Simulation summary

* Co$_4$PdNi$_3$(010) (space group C2/m), 5.0 Å thick: DFT (r2SCAN) workfunction 4.4 eV
* MgNiSi$_3$ (space group C2/m), Al-on-Ni substitution, 1-in-10 replacement: PBEsol+DMFT highest long-lived on-site d-electron moment in the paramagnetic (PM) phase 0.025 μB, largest instantaneous d-electron local moment 0.928 μB
* Pt$_2$PdTe$_4$Se$_2$ (space group Cm): PET-OMat-S (machine-learned potential) (remark: doubtful: it includes the strain energy of another functional's geometry) formation energy -0.4 eV/atom
* Cu$_2$SiS$_3$(110) (space group Cmc2$_1$), 16.3 Å thick: r2SCAN+D4 ionisation energy 5.4 eV
* VPt (space group P4/mmm), (110) surface, 13.2 Å film: DFT (r2SCAN) workfunction 4.8 eV
* Ba3Pd7In2 (space group C2/m), Zn substituting for In, 1 in 6: AM05 D(E) averaged from about 0.4 eV below to about 0.4 eV above E$_F$ 0.413 states/eV per atom
* CsPbAs (space group R3m): hybrid DFT (HSE06) calculated lowest direct bandgap 0.930 eV
* Y3GaN (space group Pm-3m), neutral Ga vacancy, 40-atom cell: DFT (r2SCAN) D(E) averaged from about 0.4 eV below to about 0.4 eV above E$_F$ 0.562 states/eV per atom
* Ta$_4$Cr$_3$C$_7$ (space group R3), F-on-C substitution (site 3 of 3), 7.14% F substitution: r2SCAN+rVV10 D(E) averaged from about 0.4 eV below to about 0.4 eV above E$_F$ 0.254 states/eV per atom, degree of spin polarisation around E$_F$ -0.51 %, total spin moment per cell 13.22 μB, max. atomic spin moment m$_s$ 2.276 μB
* CaMgZn$_2$Al$_2$ (space group P-3m1), neutral Ca-on-Mg antisite defect, 36 atoms per supercell: DFT (LDA) D(E) averaged from about 0.4 eV below to about 0.4 eV above E$_F$ 0.397 states/eV per atom
* LiOsF$_6$ (space group R-3): hybrid DFT (HSE06) net magnetic moment μ 0.4 μB per atom
* Ta$_{13}$Mo$_3$ (space group Amm2), neutral Ta-site vacancy (site 5 of 7), 32-site supercell, μ_Ta at the Ta-rich limit: DFT (r2SCAN) defect formation energy 3.7 eV
* MgYAuAg, (110) thin film, thickness of about 7 Å, with substitution of the outermost Ag by Hg: DFT (LDA) D(E) averaged from about 0.2 eV below to about 0.2 eV above E$_F$ 0.728 states/eV per atom
* MnFe$_2$Ga(010) (space group Immm), 8.0 Å thick: HISS (remark: doubtful: it includes the strain energy of another functional's geometry) surface energy σ 1.2 J/m^2
* BaScCuS$_3$ (space group Cmcm): DFT (r2SCAN) unit cell dimension a 3.897 Å, lattice parameter b 13.45 Å, lattice constant c 9.812 Å
* MgMn$_2$Rh$_3$(110) (space group P4/mmm), 8.5 Å thick: DFT (r2SCAN) avg. NN distance r$_{NN}$ 2.580 Å, vertical distance between the film's topmost and bottommost nuclei 6.809 Å, shortest interatomic distance 2.512 Å
* MnCo4Ga5 (space group P4/mmm), (110) surface, 5.9 Å film: DFT (r2SCAN) (remark: doubtful: the cell isn't fully relaxed) surface energy σ 1.5 J/m^2
* AlSb (space group Pa-3), Hg-on-Al substitution, 1-in-16 replacement: PET-OMat-S+D3(BJ) (machine-learned potential) substitution energy E$_{sub}$ 0.3 eV
* Ca$_2$Cu$_3$Ge (space group P6$_3$/mmc), Ga-on-Ge substitution, 1-in-6 replacement: DFT (r2SCAN) D(E) averaged from about 0.4 eV below to about 0.4 eV above E$_F$ 0.381 states/eV per atom
* MgZn$_3$Sn$_2$O$_8$ (space group Imm2), neutral Zn-site vacancy (6-fold site), 28 atoms per supercell: DFT (LDA) (remark: doubtful: the moment doesn't fit the electron count, so bands are partly filled on this k-mesh) total spin moment per cell 1.537 μB, max. atomic spin moment m$_s$ 0.340 μB
* Cu2ZnSnSe4 (space group I-42m), B substituting for Sn, 1 in 4: DFT (r2SCAN) unit cell dimension a 5.582 Å, lattice constant c 11.31 Å, average of the 4 shortest interatomic distances from the doping site 2.131 Å, relative variation of the volume per atom -4.715 %
* BaYAgTe$_3$ (space group Cmcm): hybrid DFT (HSE06) strong-absorption onset (α = 10 μm⁻¹) 2.890 eV, R(589 nm) 26.61 %, n(589 nm) 3.128, optical constant k at λ = 589 nm 0.087, n(193 nm) 1.699, optical constant k at λ = 193 nm 1.952
* Ti$_2$Ag(101) (space group I4/mmm), 8.4 Å thick: DFT-PBEsol workfunction 3.5 eV
* NiAsS (space group Pca21), (100) surface, 11.2 Å film: SevenNet-0 (machine-learned potential) surface energy σ 0.3 J/m^2
* Ca$_3$N$_2$ (space group P-3m1): DFT (LDA) V/N 17 Å³ per atom
* Ag$_3$Hg$_2$In$_3$Se$_8$ (space group P-4): HISS reciprocal of the direction-averaged inverse hole effective mass 0.238 m₀
* Rh2AgGa2 (space group P4/mbm), (100) surface, 14.2 Å film: HSEsol (remark: doubtful: it includes the strain energy of another functional's geometry) surface energy σ 1.9 J/m^2
* ferberite (FeWO$_4$) (space group P2/c), (001) face, 4.9 Å thick: DFT (r2SCAN) electron affinity (EA) 4.6 eV
* HfTiGe(10-10) (space group P-62m), 18.2 Å thick: hybrid DFT (HSE06) workfunction 3.8 eV
* RbAmCO5 (space group P63/mmc), neutral O vacancy (3-fold site), 48-atom cell: DFT-PBEsol total spin moment per cell 24 μB, max. atomic spin moment m$_s$ 3.364 μB
* Hf$_4$ZnC$_2$Sb (space group P-6m2): AM05 D(E) averaged from about 0.4 eV below to about 0.4 eV above E$_F$ 0.475 states/eV per atom
* Sn$_3$Ge$_4$C(11-20) (space group P3m1), 8.1 Å thick: r2SCAN+rVV10 workfunction 4.7 eV